gaseous Co(NO) (name: nitrosylcobalt) was studied in binary-encounter-Bethe (BEB) theory on G0W0 levels//ωB97X-D3(BJ) (remark: not checked against measurements; a ground state's spin is unsure; spin-contaminated; lacks the spin-orbit correction), where its Maxwellian electron-impact ionization rate coefficient at Te = 2 eV equals 4.8e-16 m³/s, its Maxwellian electron-impact ionization rate coefficient at Te = 3 eV equals 2.7e-15 m³/s, its Maxwellian electron-impact ionization rate coefficient at Te = 5 eV equals 1.3e-14 m³/s and its Maxwellian electron-impact ionization rate coefficient at Te = 10 eV equals 5.7e-14 m³/s.

gaseous VF5 (name: vanadium pentafluoride) was studied in binary-encounter-Bethe (BEB) theory on G0W0 levels//ωB97X-D3(BJ) (remark: not checked against measurements), where its Maxwellian electron-impact ionization rate coefficient at Te = 2 eV equals 1.7e-17 m³/s, its Maxwellian electron-impact ionization rate coefficient at Te = 3 eV equals 3.3e-16 m³/s, its Maxwellian electron-impact ionization rate coefficient at Te = 5 eV equals 4.2e-15 m³/s and its Maxwellian electron-impact ionization rate coefficient at Te = 10 eV equals 3.5e-14 m³/s.

gaseous V(OMe)3 (name: trimethoxovanadium) was studied in binary-encounter-Bethe (BEB) theory on Hartree-Fock orbitals with an ωB97M-V threshold (remark: not checked against measurements; its ionization threshold is unsure), where its Maxwellian electron-impact ionization rate coefficient at Te = 2 eV equals 3.2e-16 m³/s.

gaseous SnCl (name: tin monochloride) was studied in binary-encounter-Bethe (BEB) theory on G0W0 levels//ωB97X-D3(BJ) (remark: not checked against measurements), where its Maxwellian electron-impact ionization rate coefficient at Te = 2 eV equals 8.9e-16 m³/s, its Maxwellian electron-impact ionization rate coefficient at Te = 3 eV equals 4.6e-15 m³/s, its Maxwellian electron-impact ionization rate coefficient at Te = 5 eV equals 2.1e-14 m³/s and its Maxwellian electron-impact ionization rate coefficient at Te = 10 eV equals 8.2e-14 m³/s.

gaseous TeMe(NHMe) (name: methyl(methylamido)tellurium) was studied in binary-encounter-Bethe (BEB) theory on G0W0 levels//ωB97X-D3(BJ) (remark: not checked against measurements), where its Maxwellian electron-impact ionization rate coefficient at Te = 2 eV equals 1e-15 m³/s, its Maxwellian electron-impact ionization rate coefficient at Te = 3 eV equals 5.9e-15 m³/s, its Maxwellian electron-impact ionization rate coefficient at Te = 5 eV equals 2.9e-14 m³/s and its Maxwellian electron-impact ionization rate coefficient at Te = 10 eV equals 1.2e-13 m³/s.

Within binary-encounter-Bethe (BEB) theory on G0W0 levels//ωB97X-D3(BJ), gaseous AsCl2(NEtMe) (name: dichloro(ethylmethylamino)arsine) (remark: not checked against measurements) is found to have a Maxwellian electron-impact ionization rate coefficient at Te = 2 eV of 5.1e-16 m³/s, a Maxwellian electron-impact ionization rate coefficient at Te = 3 eV of 4.4e-15 m³/s, a Maxwellian electron-impact ionization rate coefficient at Te = 5 eV of 2.9e-14 m³/s and a Maxwellian electron-impact ionization rate coefficient at Te = 10 eV of 1.5e-13 m³/s.

gaseous InCl2(SMe) (name: dichloro(methanethiolato)indium) was studied in binary-encounter-Bethe (BEB) theory on G0W0 levels//ωB97X-D3(BJ) (remark: not checked against measurements), where its Maxwellian electron-impact ionization rate coefficient at Te = 2 eV equals 4.4e-16 m³/s, its Maxwellian electron-impact ionization rate coefficient at Te = 3 eV equals 3.8e-15 m³/s, its Maxwellian electron-impact ionization rate coefficient at Te = 5 eV equals 2.5e-14 m³/s and its Maxwellian electron-impact ionization rate coefficient at Te = 10 eV equals 1.3e-13 m³/s.

gaseous Ga(NEtMe)2 (name: bis(ethylmethylamido)gallium) was studied in binary-encounter-Bethe (BEB) theory on G0W0 levels//ωB97X-D3(BJ) (remark: not checked against measurements), where its Maxwellian electron-impact ionization rate coefficient at Te = 2 eV equals 1.2e-15 m³/s, its Maxwellian electron-impact ionization rate coefficient at Te = 3 eV equals 7.4e-15 m³/s, its Maxwellian electron-impact ionization rate coefficient at Te = 5 eV equals 4.1e-14 m³/s and its Maxwellian electron-impact ionization rate coefficient at Te = 10 eV equals 1.9e-13 m³/s.

Within binary-encounter-Bethe (BEB) theory on G0W0 levels//ωB97X-D3(BJ), gaseous Ni(EtCp)(OH) (name: (ethylcyclopentadienyl)(hydroxo)nickel) (remark: not checked against measurements) is found to have a Maxwellian electron-impact ionization rate coefficient at Te = 2 eV of 6.5e-16 m³/s, a Maxwellian electron-impact ionization rate coefficient at Te = 3 eV of 4.6e-15 m³/s, a Maxwellian electron-impact ionization rate coefficient at Te = 5 eV of 2.8e-14 m³/s and a Maxwellian electron-impact ionization rate coefficient at Te = 10 eV of 1.5e-13 m³/s.

gaseous Sr(allyl) (name: (allyl)strontium) was studied in binary-encounter-Bethe (BEB) theory on G0W0 levels//ωB97X-D3(BJ) (remark: not checked against measurements), where its Maxwellian electron-impact ionization rate coefficient at Te = 2 eV equals 5.2e-15 m³/s, its Maxwellian electron-impact ionization rate coefficient at Te = 3 eV equals 1.8e-14 m³/s, its Maxwellian electron-impact ionization rate coefficient at Te = 5 eV equals 5.5e-14 m³/s and its Maxwellian electron-impact ionization rate coefficient at Te = 10 eV equals 1.6e-13 m³/s.

Within binary-encounter-Bethe (BEB) theory on G0W0 levels//ωB97X-D3(BJ), gaseous TaO(OH)3 (name: trihydroxooxotantalum) (remark: not checked against measurements) is found to have a Maxwellian electron-impact ionization rate coefficient at Te = 2 eV of 1.5e-16 m³/s, a Maxwellian electron-impact ionization rate coefficient at Te = 3 eV of 1.6e-15 m³/s, a Maxwellian electron-impact ionization rate coefficient at Te = 5 eV of 1.2e-14 m³/s and a Maxwellian electron-impact ionization rate coefficient at Te = 10 eV of 7.1e-14 m³/s.

Within binary-encounter-Bethe (BEB) theory on G0W0 levels//ωB97X-D3(BJ), gaseous GeF4(py) (name: tetrafluoro(pyridine)germanium) (remark: not checked against measurements) is found to have a Maxwellian electron-impact ionization rate coefficient at Te = 2 eV of 1.6e-16 m³/s, a Maxwellian electron-impact ionization rate coefficient at Te = 3 eV of 1.8e-15 m³/s, a Maxwellian electron-impact ionization rate coefficient at Te = 5 eV of 1.5e-14 m³/s and a Maxwellian electron-impact ionization rate coefficient at Te = 10 eV of 1e-13 m³/s.

gaseous Zr(SH)4 (name: tetrakis(sulfanyl)zirconium) was studied in binary-encounter-Bethe (BEB) theory on G0W0 levels//ωB97X-D3(BJ) (remark: not checked against measurements), where its Maxwellian electron-impact ionization rate coefficient at Te = 2 eV equals 8e-16 m³/s, its Maxwellian electron-impact ionization rate coefficient at Te = 3 eV equals 6.3e-15 m³/s, its Maxwellian electron-impact ionization rate coefficient at Te = 5 eV equals 3.8e-14 m³/s and its Maxwellian electron-impact ionization rate coefficient at Te = 10 eV equals 1.8e-13 m³/s.

gaseous ZrF(OH) (name: fluoro(hydroxo)zirconium) was studied in binary-encounter-Bethe (BEB) theory on G0W0 levels//ωB97X-D3(BJ) (remark: not checked against measurements; a ground state's spin is unsure), where its Maxwellian electron-impact ionization rate coefficient at Te = 2 eV equals 1.1e-15 m³/s, its Maxwellian electron-impact ionization rate coefficient at Te = 3 eV equals 5e-15 m³/s, its Maxwellian electron-impact ionization rate coefficient at Te = 5 eV equals 2e-14 m³/s and its Maxwellian electron-impact ionization rate coefficient at Te = 10 eV equals 7.6e-14 m³/s.

gaseous H2Se (name: hydrogen selenide) was studied in binary-encounter-Bethe (BEB) theory on G0W0 levels//ωB97X-D3(BJ) (remark: not checked against measurements), where its Maxwellian electron-impact ionization rate coefficient at Te = 2 eV equals 2.4e-16 m³/s, its Maxwellian electron-impact ionization rate coefficient at Te = 3 eV equals 1.7e-15 m³/s, its Maxwellian electron-impact ionization rate coefficient at Te = 5 eV equals 1e-14 m³/s and its Maxwellian electron-impact ionization rate coefficient at Te = 10 eV equals 4.5e-14 m³/s.

gaseous Mo(C2H4)(CO) (name: carbonyl(ethylene)molybdenum) was studied in binary-encounter-Bethe (BEB) theory on G0W0 levels//ωB97X-D3(BJ) (remark: not checked against measurements; a ground state's spin is unsure), where its Maxwellian electron-impact ionization rate coefficient at Te = 2 eV equals 1.7e-15 m³/s, its Maxwellian electron-impact ionization rate coefficient at Te = 3 eV equals 8.6e-15 m³/s, its Maxwellian electron-impact ionization rate coefficient at Te = 5 eV equals 3.8e-14 m³/s and its Maxwellian electron-impact ionization rate coefficient at Te = 10 eV equals 1.5e-13 m³/s.